DFT results

Si(100)-(2×1), with one NH2 and one H on each dimer, and every NH2 on the same side of the row, band of the bend of SiH bonded to three Si (8 modes per cell), 1.2 nm² cell | GGA-PBEsol (remark: not checked against measurements) | IR band intensity per simulation cell (electric field along the surface normal) 0.5 km/mol